r2SCAN gives Mn replacing Hf (Mn(Hf)) in m-HfO₂ (net spin 4 μB at charge +1 and 3 μB at charge 0) (remark: the spin is unsure; one charge would lose its carrier to a band) a generalised configuration coordinate offset ΔQ between the +1 and 0 charge states of 2.26 amu^½ Å and a peak atomic displacement for the +1/0 charge-state pair of 0.13 angstrom.

HSE06 gives an interstitial Nb atom (Nbᵢ) in c-Si (net spin 1 μB at charge 0 and 0 μB at charge -1) a generalised configuration coordinate offset ΔQ between the 0 and -1 charge states of 0.98 amu^½ Å and a peak atomic displacement for the 0/-1 charge-state pair of 0.06 angstrom.

DD-r2SCAN predicts that N replacing O (N(O)) in alpha-quartz SiO₂ (net spin 2 μB at charge +1 and 1 μB at charge 0) has a generalised configuration coordinate offset ΔQ between the +1 and 0 charge states of 2.23 amu^½ Å and a peak atomic displacement for the +1/0 charge-state pair of 0.27 angstrom.

HSE06 predicts that Rh replacing Ga (Rh(Ga)) in wurtzite GaN in P6₃mc (net spin 0 μB at charge +2 and 1 μB at charge +1) has a generalised configuration coordinate offset ΔQ between the +2 and +1 charge states of 1.54 amu^½ Å and a peak atomic displacement for the +2/+1 charge-state pair of 0.14 angstrom.

DD-r2SCAN gives Ni replacing Si (Ni(Si)) in 4H-SiC (on the hexagonal site of Si, net spin 2 μB at charge 0 and 3 μB at charge -1) a generalised configuration coordinate offset ΔQ between the 0 and -1 charge states of 0.64 amu^½ Å and a peak atomic displacement for the 0/-1 charge-state pair of 0.04 angstrom.

r2SCAN predicts that Pt on Si's site in beta-Si3N4 in P63/m (net spin 0 μB at charge -2 and 1 μB at charge -3) (remark: the spin is unsure) has a generalised configuration coordinate offset ΔQ between the -2 and -3 charge states of 4.72 amu^½ Å and a peak atomic displacement for the -2/-3 charge-state pair of 0.61 angstrom.